{"formula": "Al2InScO6", "sg": "R3", "case": "Ga_Al defect (site 2 of 2), substituted fraction x = 1/8", "xc": "DFT (PBEsol)", "unit-cell parameter a [Å]": 5.125, "c lattice constant [Å]": 13.33, "average distance from the impurity site to the 6 nearest atoms [Å]": 1.993, "relative variation of the volume per atom [%]": 1.148}
{"formula": "Al2Ga2SiO8", "sg": "C2/m", "xc": "DFT (PBEsol)", "unit-cell parameter a [Å]": 12.00, "b [Å]": 2.894, "c lattice constant [Å]": 9.187, "mass per unit volume [g/cc]": 4.491, "mean nearest-neighbour (NN) spacing [Å]": 1.816, "∠(a, c) of the conventional cell [°]": 125.9}